{"formula": "NbW", "sg": "Cmmm", "case": "(010) surface, 6.8 Å film", "xc": "DFT-r2SCAN", "D(E) averaged from about 0.2 eV below to about 0.2 eV above E_F [states/eV per atom]": 1.029}
{"formula": "NaTl-type LiZn", "sg": "Fd-3m, no. 227", "xc": "DFT-r2SCAN", "D(E) averaged from about 0.2 eV below to about 0.2 eV above E_F [states/eV per atom]": 0.290, "mean carrier speed at the Fermi energy [10⁵ m/s]": 10.67}